Simulation summary

| Compound | Symmetry | Method | Theoretical bandgap [eV] |
|---|---|---|---|
| MnCu2GeS2Te2 | Fmm2 | DFT-LDA | 0.00 |